Calculated properties

P63mc CdSe(0001)A on P-3m1 Ge2Sb2Te5(0001), fit 2 by r2SCAN+rVV10 => interfacial work of separation 0.362 J m⁻², minimum atom–atom distance between film and substrate 3.21 Å, interface dipole potential 0.436 eV